Computed values

TaNb4Se2S2 (C2/m), neutral Se vacancy, 27-atom cell, from the pure elements / PET-OMat-S (machine-learned potential) / energy of formation 2.75 eV
RbSe₈Ti₅ (C2/m), neutral vacancy on the Se sublattice (V(Se)) (site 1 of 4), 28-atom cell, from the pure elements / r²SCAN / energy of formation 3.74 eV
Mg₄S₇SeZn₄ (Pm), neutral vacancy on the Zn sublattice (V(Zn)) (site 4 of 4), 32-atom cell, from the pure elements / SCAN+rVV10 (remark: doubtful: it includes the strain energy of another functional's geometry) / energy of formation 4.24 eV
Mn₆N (C2/m), neutral Mn on the N site (Mn(N)), 28-atom cell, Mn-rich / GGA-PBEsol / energy of formation 2.76 eV
Br₃InMg (Pnma), neutral vacancy on the Mg sublattice (V(Mg)), 40-atom cell, from the pure elements / HSE (remark: doubtful: it includes the strain energy of another functional's geometry) / energy of formation 3.45 eV
Ir2ZnGa (P4/mmm), neutral Zn-on-Ga antisite, 32-atom cell, from the pure elements / HSE (remark: doubtful: it includes the strain energy of another functional's geometry) / energy of formation 0.93 eV
In5Ga2AsSb6 (P1), neutral Sb vacancy (site 1 of 6), 28-atom cell, from the pure elements / r²SCAN (remark: doubtful) / energy of formation 2.91 eV
Ba2Pd6SiP (R-3m), neutral Ba vacancy, 30-atom cell, from the pure elements / HSE (remark: doubtful: it includes the strain energy of another functional's geometry) / energy of formation 3.38 eV
Al₂B₅N₇ (Cm), neutral vacancy on the N sublattice (V(N)) (site 4 of 4), 42-atom cell, from the pure elements / optB88-vdW (remark: doubtful: it includes the strain energy of another functional's geometry) / energy of formation 7.30 eV
K3CrO8 (I-42m), neutral K vacancy (8-fold site), 24-atom cell, from the pure elements / GGA-PBEsol / energy of formation 3.17 eV
In2GaAlP4 (Pm), neutral In vacancy (site 2 of 4), 32-atom cell, from the pure elements / r2SCAN+D4 / energy of formation 4.56 eV
C₂InSZr₄ (P-6m2), neutral Zr on the In site (Zr(In)), 32-atom cell, from the pure elements / r²SCAN / energy of formation 1.69 eV
Cu₂HfPd₅ (C2/m), neutral vacancy on the Pd sublattice (V(Pd)) (next to 4 Hf and 8 Pd), 32-atom cell, from the pure elements / HSE (remark: doubtful: it includes the strain energy of another functional's geometry) / energy of formation 2.28 eV
As₃Bi (R-3m), neutral vacancy on the As sublattice (V(As)), 32-atom cell, As-rich / GGA-PBEsol / energy of formation 0.99 eV
YTaGe (I4/mmm), neutral Ge-on-Ta antisite, 30-atom cell, from the pure elements / PET-OMAD-S (machine-learned potential) / energy of formation 0.04 eV
InSb₅Te₉ (P3m1), neutral vacancy on the Te sublattice (V(Te)) (site 5 of 9), 45-atom cell, from the pure elements / SevenNet-l3i5 (machine-learned potential) (remark: doubtful: it includes the strain energy of another functional's geometry) / energy of formation 0.93 eV
Hf₃Ir₂Mn (P4/mmm), neutral Ir on the Mn site (Ir(Mn)), 24-atom cell, from the pure elements / TM (remark: doubtful: it includes the strain energy of another functional's geometry) / energy of formation -0.87 eV
AgGa₂Sc₈ (C2/m), neutral vacancy on the Ga sublattice (V(Ga)), 33-atom cell, from the pure elements / HSE (remark: doubtful: it includes the strain energy of another functional's geometry) / energy of formation 1.36 eV
glaserite-type NaO₈Rb₃Ru₂, neutral vacancy on the O sublattice (V(O)) (2-fold site), 42-atom cell, from the pure elements / N12 (remark: doubtful: it includes the strain energy of another functional's geometry) / energy of formation 2.09 eV
Ba₇Bi₃O₂ (I4/mmm), neutral vacancy on the Bi sublattice (V(Bi)) (12-fold site), 24-atom cell, from the pure elements / HSE (remark: doubtful: it includes the strain energy of another functional's geometry) / energy of formation 4.36 eV
Pt₄S₃Se₄Te (Cm), neutral vacancy on the Se sublattice (V(Se)) (site 1 of 4), 24-atom cell, from the pure elements / PET-OMat-S (machine-learned potential) (remark: doubtful: it includes the strain energy of another functional's geometry) / energy of formation 1.14 eV
filled skutterudite Fe₄P₁₂Th, neutral P on the Fe site (P(Fe)), 34-atom cell, from the pure elements / HSE (remark: doubtful: it includes the strain energy of another functional's geometry) / energy of formation 4.42 eV
Sr2Cu (C2/m), neutral O interstitial, 36-atom cell, Cu-rich / HSE (remark: doubtful: it includes the strain energy of another functional's geometry) / energy of formation -4.92 eV
AlInLi₂Se₄ (I-42m), neutral Al on the Li site (Al(Li)), 40-atom cell, from the pure elements / GGA-PBEsol / energy of formation 2.58 eV